First-principles data

Calculations on a neutral missing O atom (site 2 of 4) in mullite-type Bi2Al4O9 (periodic cell with 30 atoms) with PBEsol yield a calculated widest gap near the Fermi level of 1.549 eV and a calculated gap between filled and empty levels of 0.953 eV.
Calculations on an As atom occupying a Te lattice site (site 5 of 7) in WMo3SeTe7 in P3m1 (site fraction 1/28) with rVV10 yield a substitution energy of 0.58 eV.
Calculations on Ba2Sr2MoRuO8 in Amm2 with PBE yield a bulk modulus of 120 GPa.
Calculations on In2GaAl3P2N4 in P1 with PBE yield a density of 4.548 g/cm³, a mean distance to the nearest neighbour of 2.048 Å, a lattice constant a of 5.663 Å, a lattice constant b of 6.034 Å, a lattice constant c of 6.088 Å and a mean distance from N to its 4 nearest neighbours of 2.033 Å.
Calculations on an ultrathin sheet of Bi2Sb3AsSe2Te7 with PBE yield an energy of mixing from Bi2Sb4Se2Te7 and Bi2As4Se2Te7 as such sheets of 5.595 meV/atom.
Calculations on a Sc atom occupying a Ti lattice site (site 1 of 3) in TiSiC2 in P3m1 (site fraction 1/9) with PBEsol yield a substitution energy of 1.14 eV.
With PBE, we obtain for a neutral missing Cu atom (site 2 of 2) in Cu2O in Cmme (biaxially strained by +2.4% in the (110) plane, cell of 24 atoms) a mean outward shift of the defect site's first shell of neighbours of -0.024 Å and a largest shift of a host atom of 0.066 Å.
Calculations on CuNiSeTe in R3m with PBEsol yield a calculated band gap of 0.00 eV.
Calculations on the (100) surface of ZrMoTe8 in P422 (6.5 Å film) with PBEsol yield a mean distance to the nearest neighbour of 2.813 Å, a distance between the film's outermost nuclei of 4.343 Å and a shortest distance between two atoms of 2.785 Å.
With PBEsol, we obtain for GaAl2AsSb2 in Imm2 a bulk modulus of 58 GPa.
Calculations on RbSnBr3 in R-3m with PBE yield a volume of 40.4 Å³/atom.
Calculations on ordered Mg0.75Zn0.25O in Cmmm with r2SCAN yield a calculated widest gap near the Fermi level of 4.213 eV and a calculated gap between filled and empty levels of 4.213 eV.
With r2SCAN, we obtain for the (100) surface of PdPtSi2 in Pmn21 (3.6 Å film) a density of states within about 0.2 eV of the Fermi level of 0.603 states/eV per atom.
With PBE, we obtain for TiNbSiGe(010) surface in Cm (7.2 Å thin film) a mean distance to the nearest neighbour of 2.598 Å, a distance between the film's outermost nuclei of 6.049 Å and a shortest distance between two atoms of 2.536 Å.
With PET-OMAD-S (machine-learned potential), we obtain for a neutral missing S atom (site 1 of 2) in Ge6S2SeTe3 in P1 (24-atom host supercell, chemical potentials taken from the elemental phases) a defect formation energy of 2.07 eV.
Calculations on the (110) surface of MnNi2 in I4/mmm (9.3 Å film) with PBE yield a largest spin moment on one atom of 3.752 μB.